{"compound": "Mg8SeTe7", "space_group": "R3m", "method": "hybrid DFT (HSE06)", "remark": "doubtful: it includes the strain energy of another functional's geometry", "formation energy per atom [eV atom⁻¹]": -1.07}
{"compound": "Sr2CuInO3S", "space_group": "P4/nmm", "method": "SG4", "electron band mass [m0]": 0.22}